PET-OMat-S (machine-learned potential) gives Zn3CdHg6S2Te8 (Cm) an ω_max(Γ) of the simulation cell of 279.3 cm^-1.
PET-MAD-S 1.6+D3(BJ) (machine-learned potential) predicts that Sr2Ag4Te3S (Amm2) has an ω_max(Γ) of the simulation cell of 187.6 cm^-1.
PET-OMat-S+D3(BJ) (machine-learned potential) predicts that Rb2TiBr4Cl2 (I4/mmm) has an ω_max(Γ) of the simulation cell of 334.6 cm^-1 and a mixing energy relative to Rb2TiBr6 and Rb2TiCl6 in the Fm-3m structure of 2.226 meV atom⁻¹.
PET-OMAD-S+D3(BJ) (machine-learned potential) predicts that AgAl4InSe8 (silver aluminum indium selenide) (P-42m) has an ω_max(Γ) of the simulation cell of 416.7 cm^-1 and a mixing energy relative to AgIn5Se8 and AgAl5Se8 in the P-42m structure of -2.845 meV atom⁻¹.
PET-OMat-S (machine-learned potential) predicts that the Mg-Pb-Cu-In compound Mg3Pb3Cu4In4 (C2/m) has an ω_max(Γ) of the simulation cell of 224.3 cm^-1 and a mixing energy relative to Mg3Cu2In2 and Pb3Cu2In2 in the Cmmm structure of 5.490 meV atom⁻¹.
PET-MAD-S 1.6 (machine-learned potential) predicts that Pb2ClF5 (I4mm) has an ω_max(Γ) of the simulation cell of 495.8 cm^-1.
DFT-HSE06 predicts that Sc6Al2O (Fm-3m) has an ω_max(Γ) of the simulation cell of 425.9 cm^-1, a ν (Hill average) of 0.244, a speed of sound (longitudinal, polycrystalline) of 6.837 km/s, a transverse sound velocity vt of the polycrystalline aggregate of 3.976 km/s and a Debye temperature from elastic constants of 490.8 K.
HISS predicts that Li2TlI2Cl (I-42m) has an ω_max(Γ) of the simulation cell of 404.4 cm^-1.
DFT-PBEsol predicts that Ru6GaGe (ruthenium gallium germanide) (P-6m2) has an ω_max(Γ) of the simulation cell of 259.4 cm^-1.
SevenNet-0 (machine-learned potential) predicts that the Ti-Co-Ni compound Ti4CoNi3 (Amm2) has an ω_max(Γ) of the simulation cell of 259.3 cm^-1.
PET-OMat-S (machine-learned potential) gives the Zr-Cu-Al compound Zr2Cu3Al (Fmmm) an ω_max(Γ) of the simulation cell of 334.4 cm^-1.
MACE-MPA-0 (machine-learned potential) gives Mg2Ge2Se2STe3 (Cm) an ω_max(Γ) of the simulation cell of 267.1 cm^-1.
DFT-r2SCAN predicts that Lu2Cu2SrPbSe6 (Amm2) has an ω_max(Γ) of the simulation cell of 188.0 cm^-1 and a mixing energy relative to LuCuPbSe3 and LuCuSrSe3 in the Cmcm structure of -0.351 meV atom⁻¹.
DFT-PBEsol gives Sr2TiSnO6 (strontium titanium tin oxide) (Fm-3m) an ω_max(Γ) of the simulation cell of 822.2 cm^-1.
SevenNet-l3i5+D3(BJ) (machine-learned potential) gives CsBrClF (P6_3mc) an ω_max(Γ) of the simulation cell of 343.0 cm^-1.
MACE-MPA-0 (machine-learned potential) predicts that BaSrHf2O6 (barium strontium hafnium oxide) (Pm) has an ω_max(Γ) of the simulation cell of 786.6 cm^-1.
PET-OMat-S (machine-learned potential) gives the Ni-In-Au-Ag compound Ni2In3Au5Ag2 (Imm2) an ω_max(Γ) of the simulation cell of 199.2 cm^-1.
DFT-PBEsol predicts that PdPtF8 (palladium platinum fluoride) (Imm2) has an ω_max(Γ) of the simulation cell of 667.1 cm^-1.
EAM (force field) predicts that the Ta-Ni-Pd-Al compound TaNi3Pd3Al (Fmm2) has an ω_max(Γ) of the simulation cell of 302.2 cm^-1 and a mixing energy relative to TaPd6Al and TaNi6Al in the P4/mmm structure of 46.90 meV atom⁻¹.
PET-MAD-S 1.6 (machine-learned potential) predicts that Zr3Pd3PtAs4 (zirconium palladium platinum arsenide) (Cm) has an ω_max(Γ) of the simulation cell of 233.4 cm^-1 and a mixing energy relative to Zr3Pt4As4 and Zr3Pd4As4 in the I-42m structure of 4.566 meV atom⁻¹.
rVV10 predicts that C14N2H6SeS (P1) has an ω_max(Γ) of the simulation cell of 3130 cm^-1 and a mixing energy relative to C7NH3S and C7NH3Se in the P1 structure of 0.385 meV atom⁻¹.
GAM predicts that Mo3Cu (Pm-3n) has an ω_max(Γ) of the simulation cell of 265.2 cm^-1, a ν (Hill average) of 0.296, a speed of sound (longitudinal, polycrystalline) of 6.094 km/s, a transverse sound velocity vt of the polycrystalline aggregate of 3.280 km/s and a Debye temperature from elastic constants of 443.4 K.
MACE-MPA-0 (machine-learned potential) gives Ba5SrLu4O10Te2 (I4mm) an ω_max(Γ) of the simulation cell of 672.0 cm^-1 and a mixing energy relative to Sr3Lu2O5Te and Ba3Lu2O5Te in the P4/mmm structure of -5.505 meV atom⁻¹.
SevenNet-l3i5 (machine-learned potential) gives Pt3S2O2 (P4_232) an ω_max(Γ) of the simulation cell of 439.1 cm^-1.
rVV10 predicts that AlN (P-6m2) has an ω_max(Γ) of the simulation cell of 873.2 cm^-1.
MACE-MPA-0 (machine-learned potential) predicts that InSbNb2O8 (C2) has an ω_max(Γ) of the simulation cell of 700.1 cm^-1.
DFT-PBEsol predicts that Ba2Pb2Hf3ZrO12 (P-4m2) has an ω_max(Γ) of the simulation cell of 825.8 cm^-1.
SevenNet-0 (machine-learned potential) predicts that Ti4Ni3Ag5Al4 (P-43m) has an ω_max(Γ) of the simulation cell of 335.7 cm^-1 and a mixing energy relative to TiAg2Al and TiNi2Al in the Fm-3m structure of 84.21 meV atom⁻¹.
PET-MAD-S 1.6 (machine-learned potential) gives SrPb2TeSe2 (Imm2) an ω_max(Γ) of the simulation cell of 141.2 cm^-1 and a mixing energy relative to SrPb2Te3 and SrPb2Se3 in the Immm structure of 17.06 meV atom⁻¹.
PET-OMat-S (machine-learned potential) predicts that the Ti-Nb-Co-Ni compound TiNb5Co3Ni3 (Imm2) has an ω_max(Γ) of the simulation cell of 286.1 cm^-1.
MACE-MPA-0 (machine-learned potential) predicts that the Ba-Mg-In-Ga compound BaMgIn2Ga2 (P-3m1) has an ω_max(Γ) of the simulation cell of 160.5 cm^-1 and a mixing energy relative to BaMgGa4 and BaMgIn4 in the P6/mmm structure of 13.32 meV atom⁻¹.
MACE-MPA-0 (machine-learned potential) predicts that PbCdHg2Se4 (lead cadmium mercury selenide) (I-42m) has an ω_max(Γ) of the simulation cell of 141.1 cm^-1 and a mixing energy relative to PbCd3Se4 and PbHg3Se4 in the I-42m structure of 3.369 meV atom⁻¹.